Rb₂MnVBr₆ (No. 14) | r2SCAN+U+rVV10 | m*_DOS,e: 1.09 m_e | smallest vertical gap to the next band up among states near the conduction band edge: 0.00 eV | minimum directional electron effective mass: 0.81 m_e | electron effective mass in the heaviest direction: 0.89 m_e | energy of the next band above the CBM at the same k-point, relative to the CBM: 0.00 eV | density of states effective mass of holes m_dh: 4.94 m_e
Zn₂P₂Se₆ (zinc phosphorus triselenide) (No. 162) | r2SCAN | m*_DOS,e: 0.21 m_e | minimum directional electron effective mass: 0.15 m_e | electron effective mass in the heaviest direction: 0.46 m_e | energy of the next band above the CBM at the same k-point, relative to the CBM: 1.06 eV | density of states effective mass of holes m_dh: 1.01 m_e | effective hole mass m_h* along the direction of smallest mass: 0.42 m_e
Mo2CCl2 (P-3m1) | r2SCAN+D4 | m*_DOS,e: 5.89 m_e | smallest vertical gap to the next band up among states near the conduction band edge: 0.27 eV | minimum directional electron effective mass: 1.29 m_e | electron effective mass in the heaviest direction: 1.73 m_e | energy of the next band above the CBM at the same k-point, relative to the CBM: 0.43 eV | density of states effective mass of holes m_dh: 3.49 m_e
LiYPdSn (No. 216) | r2SCAN+rVV10 | m*_DOS,e: 3.74 m_e | minimum directional electron effective mass: 0.60 m_e | electron effective mass in the heaviest direction: 0.60 m_e | energy of the next band above the CBM at the same k-point, relative to the CBM: 2.10 eV | density of states effective mass of holes m_dh: 1.44 m_e | effective hole mass m_h* along the direction of smallest mass: 0.26 m_e